DFT results

the reaction Ti(CH2)(CH3)Cp2* → Ti(CH3)Cp2* + CH2* on Si-terminated C49-TiSi2(021) (axes a < c < b) was studied in optB88-vdW//rev-vdW-DF2 (remark: the same calculation in rev-vdW-DF2 missed its lab check), where its intrinsic activation energy of the surface step, from the adsorbed reactant equals 0.78 eV.
the 4H polytype of SiC (P6₃mc) with manganese substituted for 6.25% of its carbon atoms (3.0×10²¹ dopants per cm³) (periodic array of neutral dopants, site beside 4 Si (hexagonal), at the undoped r2SCAN lattice, site symmetry m, no spin-orbit coupling) was studied in LAK on r²SCAN geometries (remark: not checked against measurements; another form is close in energy, and other methods may prefer it; one dopant per cell can't show mixed charge states), where its ratio of free-carrier concentration in the host bands to dopant concentration equals 0.00.
Within RPBE//rev-vdW-DF2, the reaction HCOOH* → CHOH* + O* on Ir(211) precovered with 1.8 CH2CHCH2 per nm² (1.09 nm² cell) (remark: not checked against measurements) is found to have a reaction energy with each species adsorbed separately of -0.53 eV.
Within rev-vdW-DF2, the band of the O-H stretch of weakly hydrogen-bonded OH bonded to Si (one mode per cell) at the reacting site after the step O-H* + HfCl4 → O-HfCl3* + HCl on α-quartz SiO2(0001) with 9.7 geminal silanols per nm² (1.4 nm² cell) (remark: not checked against measurements; the product may have lower forms) is found to have an infrared band strength per cell for out-of-plane polarisation of 72 km/mol.